Calculated properties

non-crystalline ZrO2 layer over a non-crystalline Al2O3 underlayer, O vacancy (charge 0; 5.5 Å into the amorphous ZrO2 from the interface; nearest its centre are Zr at 2.1 Å, Zr at 2.1 Å and Zr at 2.1 Å) in a stack | PBEsol on HSE06 geometries (remark: atoms' shifts narrowly missed their lab check; one small model of the interface) | average initial-state Zr 3d BE shift due to the defect for the 2 atoms in the lower-valued of 2 groups 2.1 Å from its center: -0.39 eV | change in Zr 3d binding energy on introducing the defect (initial-state model, single atom, higher in value of 2 kinds of site 2.1 Å from the defect centre): -0.25 eV | initial-state O 1s binding energy shift due to the defect, for a single atom 2.3 Å from the defect centre: 0.12 eV | initial-state ΔBE(O 1s) due to the defect (avg. of 2 atoms, 2.5 Å from defect center): -0.03 eV | initial-state O 1s binding energy shift due to the defect, for a single atom 2.6 Å from the defect centre: 0.14 eV | initial-state O 1s binding energy shift due to the defect, for a single atom 2.8 Å from the defect centre: -0.28 eV